Computed values

crystal; symmetry; functional; polycrystalline longitudinal elastic wave velocity vl [km s⁻¹]; transverse elastic wave velocity in the polycrystal [km s⁻¹]; Debye temperature from elastic constants [K]; measured
Al4As3P; P-43m; GFN1-xTB (tight binding); 5.598; 2.948; 352.8; -
zinc-blende GaP; F-43m; GGA-PBEsol; 6.123; 3.574; 434.2; longitudinal speed of sound = 6.32 km/s (298 K), transverse speed of sound = 3.75 km/s, Debye temperature = 456 K (zincblende)
B6TiZr2; R-3m; GGA-PBEsol; 10.08; 6.550; 1007; -
Al4As3N; P-43m; GGA-PBEsol; 6.314; 3.472; 432.3; -